Cd substituting for In in HgInCl (space group I4/mmm) (1 in 10) was studied in rVV10, where its density of states within about 0.4 eV of the Fermi level equals 0.122 states/eV per atom.

A neutral Ru vacancy (next to 8 Al, 1 Ni and 5 Ru) in Ru3CoNi2Al6 (space group Amm2) (24-atom cell) was studied in DFT-LDA, where its density of states within about 0.4 eV of the Fermi level equals 0.389 states/eV per atom.